Computed values

triclinic As6O5Cl8 (P1, No. 1), anion: Cl; r²SCAN+D4; reaction energy for hydrolysis to HCl 0.15 eV per H₂O
Cs2NaBiCl6 (Fm-3m); r²SCAN+rVV10; reaction energy for hydrolysis to HCl 1.21 eV per H₂O
trigonal Cs2LiScCl6 (P-3m1, No. 164); r²SCAN+rVV10; reaction energy for hydrolysis to HCl 0.32 eV per H₂O
Rb3Fe3Cl13 (P2), anion: Cl; r²SCAN+rVV10; reaction energy for hydrolysis to HCl 0.31 eV per H₂O
cubic Rb2LiGdCl6 (Fm-3m, No. 225), anion: Cl, start: crystal; r²SCAN (remark: the crystal is unstable); reaction energy for hydrolysis to HCl 0.03 eV per H₂O
(C2N4Cl2)(Cl2) (P-1), anion: Cl; r²SCAN+D4; reaction energy for hydrolysis to HCl -1.12 eV per H₂O